* AgAlTe2 (space group P4/mmm), at 1 GPa: optB86b-vdW electronic density of states near the Fermi level (within about 0.2 eV) 0.420 states/eV per atom, mean magnitude of the group velocity on the Fermi surface 8.168 10⁵ m/s
* WCo (space group P-6m2), lattice parameters set to WRu values: SCAN electronic density of states near the Fermi level (within about 0.2 eV) 0.995 states/eV per atom, mean magnitude of the group velocity on the Fermi surface 3.470 10⁵ m/s, spin polarization near the Fermi level -22.56 %, maximum local spin moment 1.437 Bohr magnetons
* TlCu4Se3 (space group P4/mmm): r2SCAN electronic density of states near the Fermi level (within about 0.2 eV) 0.370 states/eV per atom
* TlBiMo2O6 (space group Pmm2), ε_biax = -1.5% in the (100) plane: rev-vdW-DF2 electronic density of states near the Fermi level (within about 0.2 eV) 0.331 states/eV per atom, half-trace of the in-plane stress tensor (compression negative) -5.589 GPa